Task: estimate the HSE06 result for amorphous As₀.₄Sb₀.₁Se₀.₅ (remark: a learned potential made the glass).
Answer: theoretical energy gap excluding band tails 2.05 eV

Q: What does r²SCAN+rVV10 give for amorphous B₀.₄₅N₀.₄₅H₀.₁ (ρ = 2.559 g/cm³) (remark: a learned potential made the glass)?
A: The Young modulus is 276 GPa, the average coordination number is 3.31, the mean nearest-neighbour bond distance is 1.489 angstrom, the energy of formation ΔE_f is -0.856 eV per atom and the hydrostatic pressure is 5.1 GPa.

Task: estimate the r²SCAN+rVV10 result for amorphous Te₉₀As₅Se₅ (remark: a learned potential made the glass).
Answer: density ρ 5.625 g/cc, Young modulus 18.0 GPa, average coordination number 2.34, mean nearest-neighbour bond distance 2.813 angstrom and energy of formation ΔE_f 0.121 eV per atom

Q: What does r²SCAN+rVV10 give for amorphous Se₅₅Ga₃₀As₁₅ (remark: a learned potential made the glass)?
A: The density ρ is 4.638 g/cc, the Young modulus is 30.4 GPa, the average coordination number is 3.05, the mean nearest-neighbour bond distance is 2.443 angstrom and the energy of formation ΔE_f is -0.436 eV per atom.

Task: estimate the r2SCAN result for amorphous Si67Zr17Y16 oxide (remark: a learned potential made the glass).
Answer: static relative permittivity 8.31

Q: What does r²SCAN+rVV10 give for amorphous La₂O₃-Nb₂O₅-ZrO₂ (33.3 mol% La₂O₃ and 25.4 mol% Nb₂O₅, balance ZrO₂) (remark: a learned potential made the glass)?
A: The density ρ is 5.518 g/cc, the Young modulus is 86.4 GPa, the avg. CN of cations is 6.47, the mean nearest-neighbour bond distance is 2.262 angstrom and the energy of formation ΔE_f is -3.47 eV per atom.

Task: estimate the r²SCAN with HSE06's shift result for amorphous Al₀.₆Si₀.₂Y₀.₂O₀.₉₇N₀.₄₂ (remark: a learned potential made the glass).
Answer: theoretical Tauc band gap 4.90 eV and refractive index at 633 nm 1.847

Task: estimate the r2SCAN result for amorphous Co40Fe40B10Hf10 (remark: a learned potential made the glass).
Answer: density ρ 9.139 g/cc, average coordination number 12.4, mean nearest-neighbour bond distance 2.557 angstrom and energy of formation ΔE_f -0.0202 eV per atom